Computed values

PBEsol gives a neutral Sb vacancy in Ba2LuSbO6 [Fm-3m] (40-atom cell, from the pure elements) (remark: doubtful) a ΔE_f of 12.99 eV.
r2SCAN+D3(BJ)-ATM predicts that a (110)-oriented surface of Hf3Si [I-4] (t_film = 7.6 Å) has a density of states N(E) averaged over approximately E_F ± 0.2 eV of 0.894 states/eV per atom.
PBEsol predicts that Pd3Co3Fe [Imm2] has a density of states N(E) averaged over approximately E_F ± 0.2 eV of 0.835 states/eV per atom, a spin polarization ratio near the Fermi energy of -67.68 % and a highest spin magnetic moment among all atomic sites of 2.844 μ_B.
PBEsol predicts that CuNiMo [P-6m2] has an elastic tensor component C13 of 124.2 GPa, an elastic tensor component C33 of 498.5 GPa, an elastic tensor component C44 of 77.84 GPa, a Poisson's ratio ν_H in the Hill approximation of 0.301, a v_L (polycrystal) of 6.249 km s⁻¹ and a shear sound speed (polycrystalline) of 3.336 km s⁻¹.
HSE06 predicts that the Br_Te defect (site 3 of 3) in La6GeTe5 [C2/m] (substitution level 1/15) has a ΔE_sub of 0.65 eV.
r2SCAN+rVV10 predicts that the O_N defect (site 2 of 2) in MgCN2 [Pnma] (substitution level 1/16) has a ΔE_sub of -0.34 eV.
PBEsol gives a (010)-oriented surface of SnPb2MgSe4 [C2/m] (t_film = 10.4 Å) an electron affinity of 4.24 eV.
PBEsol predicts that CsClF6 [R-3m] (remark: doubtful) has a reciprocal of the direction-averaged inverse hole effective mass of 6.668 m0.
LDA gives Nb6SnSe8 [P-3] (remark: doubtful: the average over energy may be far from the value at the Fermi level itself, and can even change the other way) a density of states N(E) averaged over approximately E_F ± 0.4 eV of 0.394 states/eV per atom.
HSE06 predicts that the (11-20) surface of CdS [R3m] (8.2 Å film) has a VBM depth below vacuum of 6.68 eV. Measurements on CdS (phase not stated) find an ionisation energy of 7.26 eV (photothreshold).
r²SCAN predicts that a (110)-oriented surface of PdRh5 [P4/mmm] (t_film = 5.7 Å) (remark: doubtful) has a density of states N(E) averaged over approximately E_F ± 0.2 eV of 1.592 states/eV per atom.
SevenNet-l3i5 (machine-learned potential) gives the neutral Ir_Zr defect in Pt3IrZr2Si4 [P-4m2] (40-atom cell, chemical potentials of the pure elements) a ΔE_f of 2.95 eV.
PBEsol gives TiLaGe [P4/nmm] a density of states N(E) averaged over approximately E_F ± 0.2 eV of 1.273 states/eV per atom, a spin polarization ratio near the Fermi energy of -2.29 % and a highest spin magnetic moment among all atomic sites of 0.100 μ_B.
PBEsol gives a (001)-oriented surface of perovskite VSmO3 (t_film = 8.1 Å) a density of states N(E) averaged over approximately E_F ± 0.2 eV of 1.672 states/eV per atom, a spin polarization ratio near the Fermi energy of 97.83 % and a highest spin magnetic moment among all atomic sites of 5.318 μ_B.
HSE06 predicts that a neutral I-on-Cl antisite in Cs2PdI2Cl4 [I4/mmm] (36-atom cell) has a theoretical widest band gap in the vicinity of the Fermi level of 1.358 eV and a theoretical energy gap between occupied and unoccupied states of 1.358 eV.
r²SCAN gives a (110)-oriented surface of RhRu4Ti5 [P4/mmm] (t_film = 8.6 Å) an E_surf of 2.55 J m-2.
r²SCAN predicts that the neutral Va_Sn defect (4-fold site) in Sn2AgPdLa [P4/nmm] (30-atom cell, chemical potentials of the pure elements) has a ΔE_f of 1.80 eV.
WC predicts that a (110)-oriented surface of L10 NiCo [P4/mmm] (t_film = 5.1 Å) has a theoretical energy band gap of 0.00 eV.
HSE06 gives the Ti_W defect in WSrO4 [C2/c] (substitution level 1/4) (remark: doubtful: two programs disagree under PBEsol) a ΔE_sub of 2.86 eV.
MVS predicts that SrCaBi2O6 [R3] has an average electron effective mass of 0.41 m0.
GAM predicts that SnZrCa2P4 [P2/m] has a formation energy from the elements of -0.38 eV/atom.
r2SCAN+D3(BJ) gives TaZrTiSe6 [R3] a formation energy from the elements of -1.25 eV/atom.
r²SCAN predicts that TlBaSb [P6_3mc] (remark: doubtful: it includes the strain energy of another functional's geometry) has a formation energy from the elements of -0.83 eV/atom.
LDA predicts that the neutral H_i defect in CdPb2Se2Te [P-3m1] (24 atoms per supercell) has a theoretical energy gap between occupied and unoccupied states of 0.000 eV.